trigonal GdFeCl [P-3m1, no. 164] by r²SCAN+rVV10 => shortest Fe–Fe bond length 2.23 Å, shortest Gd–Cl distance 2.81 Å
orthorhombic Cs2MgTiS4 [Fddd, no. 70] by r²SCAN+rVV10 => shortest Ti–S distance 2.27 Å, shortest Mg–S distance 2.42 Å, shortest Cs–S distance 3.63 Å
K2Ru(SO4)2·6H2O [P21/c] by r2SCAN => shortest H–O distance 0.98 Å, shortest S–O distance 1.48 Å, shortest Ru–O distance 2.11 Å, shortest K–O distance 2.71 Å
monoclinic Tl2Cr2SnSe6 [C2/m, no. 12] by r²SCAN+rVV10 => shortest Cr–Se distance 2.55 Å, shortest Sn–Se distance 2.70 Å, shortest Tl–Se distance 3.23 Å
orthorhombic C12H8Br2CoN4 [Pnnm, no. 58] by r²SCAN+rVV10 => shortest C–H distance 1.08 Å, shortest C–N distance 1.16 Å, shortest C–C bond length 1.38 Å, shortest Co–N distance 2.12 Å, shortest Co–Br distance 2.60 Å
CaYPtSi3 [Imm2] by r2SCAN => shortest Si–Si bond length 2.33 Å, shortest Pt–Si distance 2.37 Å, shortest Y–Si distance 3.07 Å, shortest Ca–Si distance 3.08 Å
Zn2NiTa2O8 [C2/c] by r²SCAN+U => shortest Ta–O distance 1.84 Å, shortest Zn–O distance 1.94 Å, shortest Ni–O distance 2.06 Å
cubic YHO [F-43m, no. 216] by r2SCAN => shortest Y–H distance 2.28 Å, shortest Y–O distance 2.28 Å